First-principles data

Compound  Space group  System  Functional  Remark  Base-10 logarithm of the number of vacancies per host atom needed to bind half of the phosphorus atoms at 100 °C  Base-10 logarithm of the number of vacancies per host atom needed to bind half of the phosphorus atoms at 400 °C  Base-10 logarithm of the number of vacancies per host atom needed to bind half of the phosphorus atoms at 800 °C
CoAl  Pm-3m, cubic  V_Co–P complex  r2SCAN  not checked against measurements; run without spin, though r2SCAN would give the crystal moments; the small cell strains the interstitial, raising its energy  -62.7  -34.7  -21.6
TiN  Fm-3m, cubic  V_Ti–P complex  r2SCAN  not checked against measurements; the small cell strains the interstitial, raising its energy  -69.2  -38.5  -24.3
NbAl3  I4/mmm, tetragonal  V_Al–P complex, the lowest of the inequivalent Al sites  PBEsol on rescaled r2SCAN geometries  not checked against measurements; includes the vacancy's move to another kind of site  -77.4  -43.2  -27.3
RhAl  Pm-3m, cubic  V_Al–P complex  r2SCAN+rVV10 on rescaled r2SCAN geometries  not checked against measurements; the small cell strains the interstitial, raising its energy  -72.6  -40.3  -25.3